First-principles data

When LuSnSe in No. 129 is calculated with r2SCAN, for the best-conducting or the mean polarisation (remark: above a zero of ε1 at 2.45 eV that is too damped to count), the energy of the lowest-lying plasmon mode for the most conducting or the mean polarization is 16.47 eV.
When MgTi2WN4 in No. 194 is calculated with r2SCAN, for the best-conducting or the mean polarisation (remark: above a zero of ε1 at 0.28 eV that is too damped to count), the energy of the lowest-lying plasmon mode for the most conducting or the mean polarization is 15.15 eV.
When Sc3AsSeS in P3m1 is calculated with r2SCAN+rVV10, for the best-conducting or the mean polarisation (remark: above a zero of ε1 at 1.76 eV that is too damped to count), the energy of the lowest-lying plasmon mode for the most conducting or the mean polarization is 18.47 eV.
We ran r2SCAN+rVV10, for the best-conducting or the mean polarisation on LiAgCuAlSe4 in No. 82 and found that its energy of the lowest-lying plasmon mode for the most conducting or the mean polarization is 2.06 eV.
When Mo8O15N in P-1 is calculated with r2SCAN, for the best-conducting or the mean polarisation (remark: above a zero of ε1 at 2.05 eV that is too damped to count), the energy of the lowest-lying plasmon mode for the most conducting or the mean polarization is 11.35 eV.
When K3Ba2N in No. 164 is calculated with r2SCAN, for the best-conducting or the mean polarisation, the energy of the lowest-lying plasmon mode for the most conducting or the mean polarization is 2.01 eV.
We ran r2SCAN+rVV10, for the best-conducting or the mean polarisation on Li2Mg4Pd4GeSb3 in No. 35 and found that its energy of the lowest-lying plasmon mode for the most conducting or the mean polarization is 1.82 eV.
We ran r2SCAN+rVV10, for the best-conducting or the mean polarisation on In2SnSe3 in P-3m1 and found that its energy of the lowest-lying plasmon mode for the most conducting or the mean polarization is 1.58 eV.
We ran r2SCAN+rVV10, for the best-conducting or the mean polarisation on Hf3Se4 in P63/mmc (remark: above a zero of ε1 at 0.77 eV that is too damped to count) and found that its energy of the lowest-lying plasmon mode for the most conducting or the mean polarization is 20.19 eV.
When Zn19Ta14Te18S4 in P-4m2 (wavelength: 555, thickness: 200) is calculated with r2SCAN, for the best-conducting or the mean polarisation (remark: above a zero of ε1 at 0.58 eV that is too damped to count), the energy of the lowest-lying plasmon mode for the most conducting or the mean polarization is 17.05 eV.
We ran r2SCAN, for the best-conducting or the mean polarisation on Na3CaSi8 in No. 164 and found that its energy of the lowest-lying plasmon mode for the most conducting or the mean polarization is 1.12 eV.
We ran r2SCAN+rVV10, for the best-conducting or the mean polarisation on Sr4Bi3Br in No. 221 (remark: above a zero of ε1 at 0.48 eV that is too damped to count) and found that its energy of the lowest-lying plasmon mode for the most conducting or the mean polarization is 1.64 eV.